First-principles data

transition-state theory on HSE06-D3(BJ)//r²SCAN+rVV10 with a ωB97M-V cluster correction gives the etch step Cl2(g) → Cl (held as an anion, near the surface but with no covalent bond to it) + Cl (on its neighbour Si and a further Si), with the surface's Si-Si parted (the first reaction of Cl2 near the Si-Si back bond of (*Si)3SiCl) on Si(111):Cl with one Cl per top Si (1.15 nm² cell) (remark: r2SCAN+rVV10 missed its lab check on barriers; another bond may react more easily) a log10 of the reaction rate per free site (s⁻¹) from the gas at 1 Torr and 25 °C of -30.8, a log10 of the reaction rate per free site (s⁻¹) from the gas at 1 Torr and 250 °C of -16.5, a log10 of the reaction rate per free site (s⁻¹) from the gas at 1 Torr and 600 °C of -8.7 and a log10 k (k in s⁻¹) at 25 °C, starting from the adsorbed state of -23.2.